Calculated properties

Formula & Symmetry & Functional & Shear modulus (Hill average) [GPa] & Young's modulus (Hill average) [GPa] & Elastic constant C11 [GPa] & Elastic constant C12 [GPa] & Elastic constant C44 [GPa] & Poisson's ratio (Hill average) \\
\hline
GaCuLaSr & F$\bar{4}$3m, #216 & PET-MAD-S 1.6 (machine-learned potential) & 16.87 & 44.79 & 65.57 & 32.19 & 16.98 & 0.328 \\